cubic boron nitride (F-43m), Si dopant on a B site, charge 0, spin 1/2, about C3v symmetry, nucleus: B with 4 N at 1.54 to 1.57 Å, 2.61 Å from the atom with the most spin, mean of 6 alike; r2SCAN on HSE06 geometries (remark: this charge is never the stable one; the cell is far too small for this state); ¹¹B nuclear quadrupole coupling eQV_zz/h 0.52 MHz; atomic spin population (Voronoi partitioning) 0.010 electrons